First-principles data

Formula  Symmetry  System  Method  Remark  Site spin magnetisation (Voronoi-cell integration) [electrons]
4H-SiC  -  Ti<sub>Si</sub>-Si<sub>C</sub>, 4H polytype, charge +1, spin 1/2, on the quasi-cubic site of C and the quasi-cubic site of Si, about C3v symmetry, nucleus: Si with 4 C at 1.88 to 2.00 Å, 6.66 Å from the atom with the most spin  PBEsol on HSE06 geometries  -  0.013
orthorhombic HfO<sub>2</sub>  Pca2<sub>1</sub>  W<sub>Hf</sub> center, charge -1, spin 3/2, about C1 symmetry, nucleus: Hf with 7 O at 2.05 to 2.22 Å, 3.4 Å from the atom with the most spin  r2SCAN on HSE06 geometries  the electron may be partly the host's own  0.008